crystal, symmetry, system, functional, remark, result
splitting of surface-bound N2H4 into 2 surface-bound NH2 fragments on the (110) face of molybdenum already carrying 1.7 C6H6 per square nanometer, -, in-plane cell area 1.75 nm², r²SCAN+rVV10//rev-vdW-DF2, the same calculation in rev-vdW-DF2 missed its lab check on clean surfaces' barriers; any barrier to entering the layer is left out, "E_a,app (from the gas-phase reactant) -1.17 eV"
tantalum trialuminide, "I4/mmm, #139", "D0₂₂, equal biaxial tensile strain within the (110) plane, zero stress along the plane normal", DFT (r2SCAN), -, "lowest vibrational frequency of a small supercell biaxially strained by 8% (rigid translations removed, imaginary shown as negative) 2.25 THz; lowest vibrational frequency of a small supercell biaxially strained by 12% (rigid translations removed, imaginary shown as negative) 1.44 THz"